Calculated properties

At the r2SCAN+rVV10 level, H-covered Ni(100) at a coverage of 4.2 H atoms/nm², starting from the clean surface (0.96 nm² slab cell) (remark: a rebuilt layer, which a real surface needn't reach) shows an average Bader charge, before surface modification, on surface Ni atoms that receive 1 added H of -0.01 e, a q_Ni from Bader analysis, averaged over surface Ni with 1 bonded added H, after modification of 0.06 e, a starting mean length of the surviving Ni–Ni back bonds at surface Ni to which 1 added H will be bonded of 2.428 Å and a d_bb(Ni–Ni), mean over intact back bonds, after modification, surface Ni bonded to 1 added H of 2.489 Å.
According to optB88-vdW//rev-vdW-DF2, the reaction Ir(cod)(Cp)* + H* → Ir(cod)* + CpH* on Ir(211) (cod: 1,5-cyclooctadiene) (remark: this method puts whole depositions too far uphill) has a reaction energy for separately adsorbed reactants and products of -3.30 eV.
At the HSE level, Vac_In in bixbyite In₂O₃ (at the In site with 6 O neighbors (average distance 2.19 Å), spin moment 3 μB in the +2 charge state and 2 μB in the +1 charge state) (remark: the same atoms are lower as another defect; the spin is unsure; such values missed their lab check) shows an emission FWHM at 0 K for electron capture in charge state +2 of 0.47 eV.
According to PBEsol + non-self-consistent spin-orbit coupling on rescaled r2SCAN geometries, a free-standing 0.22 nm thick (110) film of Mo (Im-3m) (1 atomic layer, 300 K, current along [1-1-1]) (remark: not checked against measurements; the relaxation wasn't fully converged; functionals differ widely on its moments) has a conductance per unit width in the ballistic limit (Fermi energy shifted by -0.2 eV) of 9.90 G₀/nm, a conductance per unit width in the ballistic limit (Fermi energy shifted by -0.1 eV) of 9.99 G₀/nm, a conductance per unit width in the ballistic limit (Fermi energy shifted by +0.1 eV) of 10.6 G₀/nm and a conductance per unit width in the ballistic limit (Fermi energy shifted by +0.2 eV) of 10.8 G₀/nm.
According to r²SCAN, N-decorated O vacancy near the interface of amorphous HfO₂ on amorphous In₂O₃ (1.3 Å deep in a-In₂O₃, measured from interface 1) (remark: one site in one model; shallow levels aren't counted; includes a wider rearrangement of the stack) has a stable defect charge from VBM to CBM of amorphous In₂O₃ of 4 e.
At the r2SCAN+rVV10 level, the reaction NH2(g) + H* → NH3(g) (abstraction by a radical) at a surface N adatom on H-covered AlN(0001) surface with (2×2) periodicity and N adatoms (in-plane supercell area 1.00 nm²) (remark: not checked against measurements; the surface has already gained unpaired spins) shows an adsorption energy prior to reaction, negative for binding of -1.99 eV.
According to harmonic transition-state theory on rev-vdW-DF2, the elementary step CH₃CH₂CHCH₂* + * → CH₃CHCHCH₂* + H* on Ru(101̄1) (remark: this method missed its lab check on barriers) has a log10 k_f(200 °C) in s⁻¹ of 12.5, a log10 k_f(300 °C) in s⁻¹ of 12.6, a log10 k_f(400 °C) in s⁻¹ of 12.7, a base-10 logarithm of the per-site reverse rate constant in s⁻¹ at 300 °C and unit coverages of 6.6 and a reactive sticking coefficient at 300 °C (log10) of 0.0.
According to r2SCAN+rVV10, the etch step (*Si)2(*SiF)Si• + COF2(g) → (*Si)2(*SiF)SiF + COF(g) (the dangling bond taking F from COF2) on dimer-reconstructed Si(100)-(2×1) surface with each dimer atom capped by one F (1.18 nm² slab cell) has a zero-point energy correction to the activation barrier, relative to the adsorbed state of -0.08 eV, a ΔZPE of the transition state relative to the separated reactants of -0.05 eV, a zero-point energy contribution to the adsorption energy prior to reaction of 0.03 eV and a zero-point energy correction to the reaction energy, from separated reactants to separated products of -0.08 eV.